{"compound": "dangling bond on a Ge atom back-bonded to two Ge and one Si, near the interface between SiO2 and unstrained Si0.25Ge0.75(001)", "system": "0.5 Å into the Si0.25Ge0.75 from interface 2, total charge 0, reaction: Ge• + HCl → Ge-Cl + H", "method": "r2SCAN+rVV10", "remark": "one path at one site in one model; not checked against measurements", "reaction energy (final less initial state) [eV]": 1.14}